PBEsol+D3(BJ) predicts that Au2Ba4Cu (space group #12) (remark: doubtful: it includes the strain energy of another functional's geometry) has a mixing enthalpy with respect to C2/m Ba4Au3 and C2/m Ba4Cu3 of -23.22 meV/atom.